DFT results

According to DFT-r2SCAN, Al₈Tc₉Ge₁₀ in Cm, monoclinic has a formation energy per atom of -0.40 eV atom⁻¹.
At the DFT-HSE06 level, TaAgRb₂O₄ in P4/mmm, tetragonal shows a calculated lowest direct bandgap of 3.87 eV and a calculated SOC-corrected band gap of 3.49 eV.
According to DFT-r2SCAN, Al₂BeSiO₆ in Pna2₁, orthorhombic has a density of 3.85 g cm⁻³ and an E_coh per atom of 6.39 eV atom⁻¹.
At the DFT-r2SCAN level, a (011)-oriented ordered Sn₀.₂₅Ge₀.₇₅O₂ surface in Immm, orthorhombic shows a ΔE_H* (anion site) of 0.06 eV.
According to a search for surface states (r²SCAN), MgCu₂Sr₄Te₂Se₂F₄ in P4̄m2, tetragonal (remark: may differ on a face or cut of like energy) has a calculated portion of the bandgap spanned by surface states of 0.08 eV, a calculated intrusion of filled surface bands into the bulk gap of 0.00 eV and a calculated extension of empty surface states into the gap from the conduction band edge of 0.08 eV.
At the DFT-r2SCAN level, Ba₃Ga₆O₁₃ in C2, monoclinic shows a magnetic moment per atom of 0.00 μ_B/atom.
At the r²SCAN+rVV10, against HSE06's band edges level, a Hᵢ center in ordered WSe₀.₅S₁.₅ in Cmce, orthorhombic shows a min(E_T − E_V, E_C − E_T) for the deepest defect level of 0.39 eV, a donor ionization energy of 0.39 eV, an acceptor energy level E_A measured from the top of the valence band of 1.16 eV and a ΔE_form(H_i, q = +1) at the VBM of 1.30 eV.
According to DFT-HSE06, RhPb₁₅S₃₂ in P1, triclinic (remark: the magnetic order is undecided) has a largest atomic magnetic moment of 0.43 μ_B.
At the r²SCAN+rVV10 level, In₃₂PtSb₃₁ in Cm, monoclinic shows a formation energy per atom of -0.18 eV atom⁻¹.
At the HSE06+D3 level, MgKAs in P4/nmm, tetragonal shows a formation energy per atom of -0.84 eV atom⁻¹.
At the r²SCAN+rVV10 level, Sr₄Ta₄O₁₅ in Cm, monoclinic shows a density of 7.07 g cm⁻³, a ΔE vs. competing phases of 46 meV per atom and an E_coh per atom of 6.83 eV atom⁻¹.
At the DFT-r2SCAN level, CdPdIn2Te4 in I-42m shows a rigidity modulus of 15 GPa and a Young modulus of 40 GPa.